{"compound": "monoclinic SnZnSbP", "space_group": "Cc, no. 9", "method": "rSCAN", "remark": "doubtful: it includes the strain energy of another functional's geometry", "energy of mixing from ZnSnSb2 and ZnSnP2 in the I-42d structure [meV/atom]": 28.07}